Calculated properties

We ran DFT (PBEsol) on TaWMo2C4 in P3m1 (-1% biaxial strain in the (0001) plane) and found that its density of states within about 0.2 eV of the Fermi level is 0.337 states/eV per atom, its energy relative to the unstrained cell is 5.311 meV/atom and its mean in-plane stress, positive in tension is -8.113 GPa.
We ran OFR2 on MoIrCo6 in P4/mmm and found that its volume is 11.2 Å³/atom.
We ran HSE06 hybrid DFT on the indium gallium aluminum nitride InGa3Al4N8 in P3m1 (under 3 GPa pressure) and found that its mean electron effective mass is 0.37 m_e.
We ran DFT (PBEsol) on PdP2 in Pa-3 (on the lattice of NiP2) and found that its calculated band gap is 0.51 eV. Experimentally, unstrained PdP2 (C2/c) has a band gap of 0.65 eV.